Calculated properties

- Rh_4 adsorbed on a 2D h-BN monolayer, energetically preferred flat adsorption geometry: r2SCAN+rVV10 d_min(Rh-Rh) in the cluster 2.55 Å, minimum distance to surface N atoms 2.16 Å, net Bader charge of the cluster 0.18 e, net spin magnetisation of the cluster by Hirshfeld partitioning 5.8 Bohr magnetons, E_adh (vs. isolated cluster at its as-adsorbed geometry, positive if bound) 2.15 eV
- supported Rh_4 cluster on the θ-TaN(0001) surface with a complete NH layer in the next N positions, energetically preferred flat adsorption geometry: DFT-PBEsol (remark: a lower flat form between the capping groups may have been missed; an idealized termination) d_min(Rh-Rh) in the cluster 2.31 Å, minimum distance to surface H atoms 2.07 Å, net Bader charge of the cluster -0.19 e, net spin magnetisation of the cluster by Hirshfeld partitioning 3.3 Bohr magnetons, E_adh (vs. isolated cluster at its as-adsorbed geometry, positive if bound) 0.97 eV
- 2-atom Rh cluster on bare bixbyite In2O3(111), best structure found, including reacted configurations: r2SCAN+rVV10 (remark: it reacts with the surface, and a lower structure may well be missing) d_min(Rh-Rh) in the cluster 2.57 Å, minimum distance to surface O atoms 1.83 Å, net Bader charge of the cluster 0.62 e, net spin magnetisation of the cluster by Hirshfeld partitioning 0.7 Bohr magnetons, E_adh (vs. isolated cluster at its as-adsorbed geometry, positive if bound) 5.00 eV
- 6-atom cluster of rhodium on an α-cristobalite SiO2(101) slab terminated with 4.9 single silanols nm⁻², energetically preferred 3D or upright adsorption geometry: r2SCAN+rVV10 (remark: may include a change of the surface itself) d_min(Rh-Rh) in the cluster 2.49 Å, minimum distance to surface O atoms 2.30 Å, net Bader charge of the cluster 0.16 e, net spin magnetisation of the cluster by Hirshfeld partitioning 9.7 Bohr magnetons, E_adh (vs. isolated cluster at its as-adsorbed geometry, positive if bound) 2.01 eV
- a 4-atom Rh cluster on Ru(0001), with a quarter layer of O in hcp hollows (2×2), lowest heaped or upright form: r2SCAN+rVV10 (remark: the slab's magnetism may be an artefact) d_min(Rh-Rh) in the cluster 2.45 Å, minimum distance to surface Ru atoms 2.55 Å, net Bader charge of the cluster 0.05 e, net spin magnetisation of the cluster by Hirshfeld partitioning 0.0 Bohr magnetons, E_adh (vs. isolated cluster at its as-adsorbed geometry, positive if bound) 8.38 eV
- cluster of 4 Rh atoms on TiN(111) where the next N layer is replaced in full by NH, energetically preferred flat adsorption geometry: r2SCAN+rVV10 (remark: an idealized termination; the flat form isn't level) d_min(Rh-Rh) in the cluster 2.38 Å, minimum distance to surface N atoms 1.97 Å, net Bader charge of the cluster 0.52 e, net spin magnetisation of the cluster by Hirshfeld partitioning 0.0 Bohr magnetons, E_adh (vs. isolated cluster at its as-adsorbed geometry, positive if bound) 4.12 eV
- cluster of 5 Rh atoms on a WS2 monolayer, energetically preferred 3D or upright adsorption geometry: r2SCAN+rVV10 d_min(Rh-Rh) in the cluster 2.39 Å, minimum distance to surface S atoms 2.16 Å, net Bader charge of the cluster 0.48 e, net spin magnetisation of the cluster by Hirshfeld partitioning 0.9 Bohr magnetons, E_adh (vs. isolated cluster at its as-adsorbed geometry, positive if bound) 5.46 eV
- Rh_6 on clean MgO(100), energetically preferred 3D or upright adsorption geometry: r2SCAN+rVV10 d_min(Rh-Rh) in the cluster 2.32 Å, minimum distance to surface O atoms 2.20 Å, net Bader charge of the cluster -0.57 e, net spin magnetisation of the cluster by Hirshfeld partitioning 5.8 Bohr magnetons, E_adh (vs. isolated cluster at its as-adsorbed geometry, positive if bound) 4.90 eV
- a 3-atom Rh cluster on Rh(111), lowest flat-lying form: DFT-PBEsol d_min(Rh-Rh) in the cluster 2.54 Å, minimum distance to surface Rh atoms 2.53 Å, net Bader charge of the cluster 0.05 e, net spin magnetisation of the cluster by Hirshfeld partitioning 1.5 Bohr magnetons, E_adh (vs. isolated cluster at its as-adsorbed geometry, positive if bound) 9.21 eV
- Rh_4 on clean TaC(100), energetically preferred flat adsorption geometry: r2SCAN+rVV10 d_min(Rh-Rh) in the cluster 2.72 Å, minimum distance to surface C atoms 1.89 Å, net Bader charge of the cluster -1.51 e, net spin magnetisation of the cluster by Hirshfeld partitioning 0.0 Bohr magnetons, E_adh (vs. isolated cluster at its as-adsorbed geometry, positive if bound) 16.10 eV
- a 5-atom Rh cluster on Ag(111), lowest heaped or upright form: r2SCAN+rVV10 d_min(Rh-Rh) in the cluster 2.48 Å, minimum distance to surface Ag atoms 2.67 Å, net Bader charge of the cluster -0.09 e, net spin magnetisation of the cluster by Hirshfeld partitioning 6.6 Bohr magnetons, E_adh (vs. isolated cluster at its as-adsorbed geometry, positive if bound) 7.18 eV
- a 2-atom Rh cluster on bare α-MoO3(010), lowest heaped or upright form: r2SCAN+rVV10 (remark: an atom lies within the surface) d_min(Rh-Rh) in the cluster 2.64 Å, minimum distance to surface O atoms 1.97 Å, net Bader charge of the cluster 1.47 e, net spin magnetisation of the cluster by Hirshfeld partitioning 1.7 Bohr magnetons, E_adh (vs. isolated cluster at its as-adsorbed geometry, positive if bound) 5.18 eV
- a 2-atom Rh cluster on bare RuAl(110), lowest flat-lying form: DFT-PBEsol d_min(Rh-Rh) in the cluster 2.59 Å, minimum distance to surface Al atoms 2.39 Å, net Bader charge of the cluster -1.51 e, net spin magnetisation of the cluster by Hirshfeld partitioning 0.0 Bohr magnetons, E_adh (vs. isolated cluster at its as-adsorbed geometry, positive if bound) 8.85 eV